DFT results

Compound; System; Functional; Remark; Mean Cl-Si ICOHP (added Cl bonded to 1 Si) [eV]; Mean Cl-Si bond order ICOBI (added Cl bonded to 1 Si)
Si(110), with one H on each top Si atom, after adsorbing 3.2 HCl per nm²; 1.25 nm² cell; r²SCAN+rVV10; "a rebuilt layer, which a real surface needn't reach; from a provisional projection"; -7.13; 0.89